Simulation summary

1. Sc$_4$Bi$_2$AsTe (Cmmm): WC density of states within about 0.2 eV of the Fermi level 0.396 states/eV per atom